SmTiO2S in P4/mmm by MACE-MPA-0 (machine-learned potential) → enthalpy of formation -2.52 eV per atom
CoPt3Al6 in P3m1 by DFT (PBEsol) → enthalpy of formation -0.86 eV per atom
CoNi4Cu5 in P-6m2 by PET-OMat-S (machine-learned potential) → enthalpy of formation 0.05 eV per atom
9R-barium manganite by DFT (PBE) (remark: not the ground state; doubtful: it includes the strain energy of another functional's geometry) → enthalpy of formation -2.29 eV per atom
In3Te4 in Fd-3m by DFT-LDA → enthalpy of formation -0.23 eV per atom
Sr2ZrRuO6 in I4/m by SCAN (remark: doubtful: it includes the strain energy of another functional's geometry) → enthalpy of formation -2.91 eV per atom
ordered Hf0.5Ti0.5N in P4/mmm by SevenNet-0 (machine-learned potential) → enthalpy of formation -1.79 eV per atom
PtCoSi2 in Pmn21 by DFT (PBE) → enthalpy of formation -0.61 eV per atom